Calculated properties

LuIrIn (Pnma), (210) surface plane by r2SCAN => adsorption energy of whole CH4 in r2SCAN -0.23 eV, energy of CH4's fragments side by side in r2SCAN 0.03 eV
Ni2IrZn2 (C2/m), (10-1) surface plane by r2SCAN => adsorption energy of whole CH4 in r2SCAN -0.07 eV
CrB-type YSi, (010) surface plane by r2SCAN => adsorption energy of whole CH4 in r2SCAN -0.15 eV
ThMgAg2Pb2 (Pmn2_1), (011) surface plane by r2SCAN => adsorption energy of whole CH4 in r2SCAN -0.23 eV
HfPd2Pt (P4/mmm), (111) surface plane by r2SCAN => adsorption energy of whole CH4 in r2SCAN -0.10 eV, energy of CH4's fragments side by side in r2SCAN 0.09 eV
ScCuSn (P6_3mc), (10-12) surface plane by r2SCAN => adsorption energy of whole CH4 in r2SCAN -0.23 eV
NdNi2Ge2 (I4/mmm), (103) surface plane by r2SCAN => adsorption energy of whole CH4 in r2SCAN -0.19 eV
DyNi2Sb2 (P4/nmm), (101) surface plane by r2SCAN => adsorption energy of whole CH4 in r2SCAN -0.30 eV